DFT results

At the DFT-r2SCAN level, an O vacancy with added H near the interface of amorphous SiO2 on amorphous InGaZnO4 (1.3 Å into the amorphous InGaZnO4 from interface 1) (remark: one site in one model; one charge is only metastable; the passivant doesn't stay bonded at the defect; includes a wider rearrangement of the stack; the same calculation in HSE06 missed its lab check) shows a transition level above valence band of amorphous InGaZnO4 (+3/+2) of 2.83 eV.